DFT results

Crystal	System	Functional	Remark	Length of the shortest adsorbate-to-surface S-Ru bond [angstrom]
BuSH adsorbed on bare Ru(0001)	non-dissociative adsorption, θ = 0.99 nm⁻²	rev-vdW-DF2	at best metastable, as a reacted form is lower in r2SCAN+rVV10	2.32